First-principles data

At the DFT (r2SCAN) level, CoVS4 (Cmmm) (remark: doubtful: it includes the strain energy of another functional's geometry) shows a formation enthalpy of -0.52 eV per atom.
According to DFT (r2SCAN), SnGe2S3 (P4/mmm, no. 123) has a formation enthalpy of -0.20 eV per atom.
According to DFT (PBEsol), Pb2RuSnO6 (I4/m, no. 87) has a formation enthalpy of -1.23 eV per atom.
According to DFT (PBE), Pb2ZrHfO6 (P4mm, no. 99) has a formation enthalpy of -2.51 eV per atom.
According to MACE-MPA-0+D3(BJ) (machine-learned potential), BaAl2TiO6 (R32, no. 155) has a formation enthalpy of -2.87 eV per atom.
According to DFT (PBE), Pt7Sb (Fm-3m, no. 225) has a formation enthalpy of -0.09 eV per atom.
According to DFT (r2SCAN), CaAl2ZrO6 (R32, no. 155) (remark: doubtful: it includes the strain energy of another functional's geometry) has a formation enthalpy of -3.40 eV per atom.
According to DFT (r2SCAN), LaIr5 (P6/mmm, no. 191) has a formation enthalpy of -0.31 eV per atom.